First-principles data

C4H20Cl6Ir2O6 (P-1, #2) by r2SCAN+D3(BJ) → volume 10.9 Å³ per atom